Calculated properties

The (102) surface plane of RbSnBi intermetallic (space group Pnma, no. 62) was studied in r²SCAN, where its specific surface energy equals 0.2 J/m².
Within r²SCAN, Na8CaPd (space group Cmcm) is found to have a V/N of 35 Å³ per atom.
Within r2SCAN+U, PbCu6O8 (lead copper oxide) (space group Fm-3m, no. 225) is found to have a density of 5.99 g/cc. In experiments on it, the density is 6.1 g/cm³ (murdochite, calculated from unit cell, X-ray).
Mg3V2F10 (magnesium vanadium fluoride) (space group C2/m, no. 12) (temperature: 300) was studied in Boltzmann equation in PET-OMat, on a structure that the potential relaxed and DFT didn't, where its κ_C/(κ_P + κ_C) at 300 K (phonon BTE, ML potential) equals 6.73 %, its 4ph share of the total scattering rate of heat-carrying phonons at 300 K (phonon BTE with an ML potential) equals 8.3 %, its mean free path above which phonons carry half of the heat at 300 K (Boltzmann transport, machine-learned potential) equals 15.5 nm, its phonon thermal conductivity along a at 300 K from the BTE with MLIP force constants equals 6.04 W m⁻¹ K⁻¹, its lattice thermal conductivity along the b axis at 300 K from the Boltzmann transport equation with a machine-learning potential equals 14.76 W m⁻¹ K⁻¹ and its c-axis κ_lat at 300 K from Boltzmann transport with a machine-learned force field equals 6.44 W m⁻¹ K⁻¹.